DFT results

HFeSe2 (space group #58) | WC (remark: doubtful) | E_form: -0.13 eV per atom
SnCdO2 (space group P4mm) | r2SCAN+D3(BJ) | E_form: -1.15 eV per atom
ordered CuIn0.5Ga0.5O2 (space group #164) | DFT-PBEsol | E_form: -1.20 eV per atom
CaH2GeO4 (space group #122) | DFT-r2SCAN | E_form: -1.99 eV per atom
La2YScO6 (space group P3m1) | DFT (LDA) (remark: doubtful: it includes the strain energy of another functional's geometry) | E_form: -3.68 eV per atom
NbV4Si3 (space group #140) | rVV10 (remark: doubtful: it includes the strain energy of another functional's geometry) | E_form: -0.42 eV per atom
Sr2RuPbO6 (space group #123) | DFT-PBEsol | E_form: -1.74 eV per atom
LiYTa (space group #194) | DFT-PBE | E_form: 0.44 eV per atom
Li6NI3 (space group #87) | PET-OMat-S (machine-learned potential) | E_form: -0.97 eV per atom
CaB12Si (space group P4/mmm) | SevenNet-l3i5 (machine-learned potential) | E_form: 0.02 eV per atom
Mo5Ni (space group P-6m2) | DFT-PBEsol | E_form: 0.34 eV per atom
ZnGeN2 (space group P-6m2) | PET-OMAD-S (machine-learned potential) (remark: doubtful: it includes the strain energy of another functional's geometry) | E_form: 0.61 eV per atom
YCo6Ge6 (space group #191) | DFT-PBE | E_form: -0.34 eV per atom
MgH4ZnO4 (space group P2/m) | PBE+D4 | E_form: -1.46 eV per atom
FeO (space group Fm-3m) | DFT-r2SCAN | E_form: -1.27 eV per atom; vs observed: formation enthalpy -272 kJ/mol
SnMoSe4 (space group #164) | PBE+D3(BJ) | E_form: -0.30 eV per atom